Computed values

| Formula | Symmetry | Functional | Volume [Å³ per atom] |
|---|---|---|---|
| tetragonal ordered CuIn$_{0.5}$Al$_{0.5}$Te$_{2}$ | I-4, no. 82 | optB88-vdW | 29.9 |